[PET-OMat-S+D3(BJ) (machine-learned potential)] Cd6ZnS2Se5 in R3m, In substituting for Cd (site 1 of 6), 1 in 24: substitution energy = 0.2 eV